Simulation summary

Mo3WSe8 (space group Pmm2), +0.75% biaxial strain in the (010) plane by PBE+D3(BJ) => unit-cell parameter a 3.301 angstrom, b 12.69 angstrom, c-axis lattice parameter 5.718 angstrom, density 7.653 g/cm^3, average nearest-neighbor distance 2.532 angstrom, smallest first-neighbour distance of selenium 2.531 angstrom
As₂Te₃, two-dimensional (2D) nanosheet, -0.8% biaxial strain in its plane by CHGNet 0.3.0 (machine-learned potential) => total energy per atom referenced to zero strain 0.130 meV per atom, mean normal membrane stress (tension positive) -0.063 N/m